Simulation summary

heavily bismuth-doped ZnO (P63mc, 6.25% of the zinc replaced, 2.6×10²¹ dopant atoms/cm³), without spin-orbit coupling, periodic arrangement of neutral dopant atoms, undoped bulk r2SCAN cell dimensions | HSE06 on r²SCAN geometries (remark: this method missed its lab check; the mass is rough, as the band is strongly mixed) | electron optical effective mass 0.681 m0 | plasma energy E_p without background dielectric screening 2.31 eV
ZB gallium monoarsenide, (Se_As–Va_As) defect complex, spin-polarized, total moment 1 μB at charge state -1 and 0 μB at charge state -2, not the lowest-energy structure but a metastable one at charge state -1 | HISS (remark: one charge is never the lowest (negative U); the same atoms are lower as another defect; it has rearranged away from the named sites; such values missed their lab check) | reorganization energy in charge state -1, from the optimized geometry of charge state -2 0.15 eV | Huang–Rhys factor on the q = -1 potential energy surface, starting from the q = -2 structure 8.8 | effective phonon energy ħΩ in charge state -1, along the -1/-2 configuration coordinate 17 meV | reorganization energy in charge state -2, from the optimized geometry of charge state -1 0.27 eV | Huang–Rhys factor on the q = -2 potential energy surface, starting from the q = -1 structure 12 | effective phonon energy ħΩ in charge state -2, along the -1/-2 configuration coordinate 22 meV
inward H diffusion at the δ-Ni2Si(100) surface with Ni termination, b<a<c axes, the most weakly bound of 5 adsorbed H atoms per cell (9.6 atoms/nm²), the others staying on the surface, from the minimum-energy site at the surface to the minimum-energy site in the 0–2.15 Å depth range | RPBE on rescaled rev-vdW-DF2 geometries (remark: not checked against measurements; metastable, as a structure with two adatoms bonded lies lower) | ZPE-uncorrected overall barrier 1.18 eV
pristine Ru(0001) slab, band of the umbrella of CH3 bonded to N (mixed with the antisymmetric deformation of CH3 bonded to N; 10 modes per cell) at the reacting site after the step Ta(NMe2)5 → Ta(NMe2)4* + NMe2*, lateral cell size 1.0 nm² | rev-vdW-DF2 (remark: such values missed their lab check in r2SCAN+rVV10; the product may have lower forms) | intensity-weighted band center in the harmonic approximation 1401 cm^-1
Cu (Fm-3m), Mo-Ti pair (Mo on Cu's site and Ti on Cu's site), 108-site supercell, 3.60 Å apart, on lattice sites 3.57 Å apart, sharing 4 host neighbours | DFT (r2SCAN) (remark: this method missed its lab check on indium's pairs in Cu and Ag; the interaction reaches far, so further shells and periodic images may matter) | pair binding energy (positive when binding is favorable) 0.124 eV
W(CH3)6 on Si-terminated tetragonal WSi2(112) in the presence of preadsorbed hydrogen (7.2 × 10¹⁴ atoms/cm²), simulation cell of 1.24 nm² in the surface plane | rev-vdW-DF2 (remark: this method missed its lab check on clean surfaces) | adsorption energy E_ads (negative = bound) -0.68 eV | adsorption energy difference from the bare surface (positive if weaker) -0.09 eV
wurtzite AlN (P63mc), Be on Al's site next to S on N's site, charge 0, atom: Be with 3 N at 1.76 to 1.77 Å and 1 S at 2.12 Å, part of the defect | PBEsol ΔSCF on r²SCAN geometries (remark: such values missed their lab check, which had only other elements) | ΔE_B(Be 1s) relative to Be_Al (q = -1) 0.40 eV
amorphous 2:3:1 indium-gallium-zinc oxide, Ga atom (bonded to 4 O at 1.81 to 1.91 Å), pristine structure from quench run 4 | DFT (r2SCAN) (remark: such values missed their lab check; a learned potential made the glass; the sign means little, as η is near 1) | C_Q (e²qQ/h) of ⁷¹Ga 15.4 MHz | electric-field-gradient (EFG) asymmetry η 0.93
monoclinic ZrO2 (P21/c), Ta on Zr's site next to a vacancy of O, charge -3, on the O site with 3 Zr at 2.05 to 2.16 Å, atom: Zr with 6 O at 2.14 to 2.53 Å and 1 Ta at 2.77 Å, 1.9 Å from the defect | HSE06 ΔSCF on r²SCAN geometries (remark: such values missed their lab check, which had only other elements; less sure, as charge may have moved towards the hole) | Zr 3d core-electron binding energy shift (ΔCEBE) relative to the pristine lattice -3.48 eV
Si(100)-(2×1) surface with all dimers doubly occupied by Br (one per dimer atom), one impact of a neutral 25 eV Xe atom, perpendicular incidence, target point 0.1 Å from the highest Si, line 0.77 Å from Br lying 2.1 Å above the top and 0.10 Å from Si lying at the top, substrate at 0 K, snapshot at the projectile's force maximum | r²SCAN molecular dynamics (remark: one trajectory, not a mean) | projectile force F_proj 25.0 eV/Å | instantaneous distance of the projectile from the nearest bromine atom 2.03 Å | signed depth of the projectile from the uppermost host atom (positive downward) -3.60 Å | projectile kinetic energy 9.59 eV
HfO2:La (Pca2₁, 12.5% cation-site substitution, 3.12% of O sites vacant for charge balance), (001) film biaxially strained by -2%, one Hf28La4O62 SQS, P reversal in 32 f.u., lowest path found, path unconstrained | DFT (r2SCAN) (remark: not checked against measurements; the polar phase is strongly distorted) | energy barrier for polarization reversal 76.5 meV per formula unit
cubic ordered ZnSe0.25S0.75 (#215), Pd_Zn, ordered compound, μ_i set to the pure elements | rev-vdW-DF2 with HSE06 band edges (remark: not checked against measurements) | E_form (E_F at midgap) 2.67 eV | q minimizing the formation energy E_f(q) at E_F = E_g/2 above the VBM -1 e
InP (F-43m), interstitial Li at the perfect screw dislocation, Burgers vector 1/2⟨110⟩, line along ⟨110⟩, core structure: glide set, reconstructed with a double period, one defect per 16.7 Å of line | HSE06 on r²SCAN geometries (remark: the same calculation in r2SCAN missed its lab check in Si) | dislocation binding energy for a Fermi level 0.55 eV above the valence band maximum, positive if attractive 0.26 eV | dislocation binding energy for a Fermi level 1.25 eV above the valence band maximum, positive if attractive 0.65 eV
RhSi (Pnma), free-standing 0.46 nm thick (010) film, 3 atomic layers, 300 K, current along [001] | RPBE on rescaled r²SCAN geometries (remark: not checked against measurements; functionals differ widely on its moments) | G_ball/W (ΔE_F = -0.2 eV) 3.51 G₀/nm | G_ball/W (ΔE_F = -0.1 eV) 3.63 G₀/nm | G_ball/W (ΔE_F = +0.1 eV) 3.51 G₀/nm | G_ball/W (ΔE_F = +0.2 eV) 3.35 G₀/nm
pristine Mo(110) slab, band of the symmetric Mo-C stretch of CH2 bonded to two Mo and O (mixed with the skeletal bend at O bonded to C and two Mo; skeletal bend at Mo bonded to C and 10 Mo; one mode per cell) at the reacting site after the step OMe* → H2C=O* + H* (earlier: OMe is adsorbed alone), lateral cell size 1.1 nm² | DFT (PBEsol) (remark: such values missed their lab check in r2SCAN+rVV10; the product may have lower forms) | harmonic vibrational frequency 439 cm^-1
β-Ga2O3 (C2/m), Al on Ga's site next to Hf on Ga's site, charge +1, on the Ga site with 6 O at 1.94 to 2.07 Å | DFT (r2SCAN) | Bader charge of one Ga atom 4.5 Å from the defect center 2.00 e | Bader charge of one Ga atom 4.7 Å from the defect center 2.00 e